Crystal  System  Functional  Remark  Ir 4f7/2 core-electron binding energy (CEBE) from E_F on a scale anchored to one measured line [eV]  Iridium 4f7/2 core-electron binding energy shift (ΔCEBE) from the same level in the substrate [eV]
adsorbate-free Ir(111)  surface Ir atom (bonded to 9 Ir, and to Cl of the adsorbate; 0.1 Å above the adsorbate-free surface's top heavy atom; one of 2 alike) beside intact adsorbed TiCl4, coverage 0.98 × 10¹⁴ cm⁻²  RPBE ΔSCF on r2SCAN+rVV10 geometries  its lab check passed, but had no case like this  60.60  -0.21